Simulation summary

Q: What does HSE06 give for NiCu3 (Pmmm)?
A: The density of states within about 0.2 eV of the Fermi energy is 0.294 states/eV per atom and the avg. Fermi velocity v_F is 7.589 10⁵ m/s.